Calculated properties

[r2SCAN meta-GGA] GeW (space group P4/nmm, No. 129): density of states within about 0.2 eV of the Fermi level = 0.187 states/eV per atom, mean Fermi velocity = 4.545 10⁵ m/s, shear modulus (Hill average) = 147.3 GPa, Young's modulus (Hill average) = 359.7 GPa, elastic constant C11 = 351.1 GPa, elastic constant C12 = 167.3 GPa
[r2SCAN meta-GGA] InLa2Ni4Si3 (space group P-4m2, No. 115): formation energy = -0.67 eV per atom
[SCAN+rVV10] N2PbSi (space group I-42d, No. 122): volume = 13.4 Å³ per atom
[DFT (PBEsol)] LiGaC4N4 (space group P-43m) (remark: doubtful): electron effective mass = 2.46 electron masses
[MACE-MPA-0 (machine-learned potential)] Hf3ZrSi2Te2 (space group P3m1): shear modulus (Hill average) = 71.55 GPa, Young's modulus (Hill average) = 171.6 GPa, elastic constant C11 = 159.8 GPa, elastic constant C12 = 45.14 GPa, elastic constant C13 = 66.63 GPa, elastic constant C33 = 186.8 GPa
[r2SCAN meta-GGA] Li3O4P (space group Pnma, No. 62), +3% biaxial strain in the (010) plane: lowest optical phonon at the zone centre (negative if imaginary) = 86.31 cm⁻¹
[HSE06 hybrid DFT] CoIrMo4TaW (space group Pmm2, No. 25): volume = 15.2 Å³ per atom
[r2SCAN meta-GGA] CdNbPt2 (space group P4/mmm): volume = 16.7 Å³ per atom
[DFT (PBEsol)] AgAsAu2S4 (space group Pmn21, No. 31): formation energy = 0.02 eV per atom
[PET-OMat-S (machine-learned potential)] Ge3Nb2 (space group C2/m, No. 12): lowest optical phonon at the zone centre (negative if imaginary) = 88.61 cm⁻¹
[DFT-LDA] CdFe2Mn (space group P4/mmm, No. 123): magnetic moment = 1.49 μB per atom
[HSE06 hybrid DFT] Ba2Bi2Pb (space group Cmc21, No. 36): computed band gap = 0.44 eV
[TASK] Cs2IrKO6 (space group Fm-3m, No. 225): electron effective mass = 1.56 electron masses
[r2SCAN+rVV10] Te2V (space group P63mc, No. 186), +2.25% biaxial strain in the (0001) plane (remark: doubtful): energy relative to the unstrained cell = 4.647 meV/atom, mean in-plane stress, positive in tension = 1.448 GPa
[SevenNet-l3i5 (machine-learned potential)] S3Sc2 (space group Fddd, No. 70), +0.8% uniaxial strain along [001]: volume = 21.6 Å³ per atom
[HSEsol] Ba2FePbS6 (space group P4/mmm, No. 123): computed band gap = 0.00 eV
[MACE-MPA-0 (machine-learned potential)] Cu4TiYZr6 (space group I4mm, No. 107): formation energy = -0.09 eV per atom
[r2SCAN meta-GGA] F5SrY (space group C2/c, No. 15): formation energy = -4.41 eV per atom
[SCAN] La2Hf2SiO9 (space group C2/m) (remark: doubtful: it includes the strain energy of another functional's geometry): formation energy = -3.76 eV per atom
[TASK] Li2PbS2Se2Sn (space group P2, No. 3), -1.5% biaxial strain in the (001) plane: computed smallest direct gap = 2.932 eV
[GLLB-SC] Hg2RbScTe4 (space group I222, No. 23), +0.75% shear strain between [010] and [100]: electron effective mass = 0.57 electron masses
[DFT-LDA] O8V2W (space group P1, No. 1) (remark: doubtful: it includes the strain energy of another functional's geometry): formation energy = -2.51 eV per atom
[HSE06+D3] C15H30InN3O3S3 (space group P-1, No. 2), at 1.5 GPa (remark: doubtful: the cell isn't fully relaxed): volume = 9.0 Å³ per atom
[SevenNet-l3i5 (machine-learned potential)] 4H-SeZn, started as P63mc (form 2): formation energy = -0.71 eV per atom; vs observed: SeZn (α, F-43m): formation enthalpy = -170.5 kJ/mol (298.15 K, third-law evaluation, transpiration vapour pressure)
[SevenNet-0+D3(BJ) (machine-learned potential)] As4BeGeSiZn (space group C2, No. 5), C2 order: transverse speed of sound in a polycrystal = 1.920 km/s, elastic Debye temperature = 236.2 K
[SOGGA] Hf3Ta2CrN6 (space group P3m1): formation energy = -1.41 eV per atom
[r2SCAN meta-GGA] TiMoCo6 (space group P-6m2): volume = 11.1 Å³ per atom
[M06] AlCr2O6Sc (space group R3, No. 146), +1.6% uniaxial strain along [0001]: magnetic moment = 0.60 μB per atom
[PBEsol+D3(BJ)] Na2La2SbCl5 (space group I4/mmm): formation energy = -1.80 eV per atom
[DFT (PBEsol)] Co2CrTe4 (space group C2/m, No. 12), on the lattice of CrRh2Te4: magnetic moment = 0.59 μB per atom
[SevenNet-0 (machine-learned potential)] Cs2O6RbRh (space group Fm-3m, No. 225), +2% biaxial strain in the (001) plane, other dimensions held: energy relative to the unstrained cell = 2.600 meV/atom, mean in-plane stress, positive in tension = 0.901 GPa
[DFT (PBEsol)] O6Sc2SnZn (space group R3, No. 146), on the lattice of ZnIn2SnO6: electron effective mass = 0.42 electron masses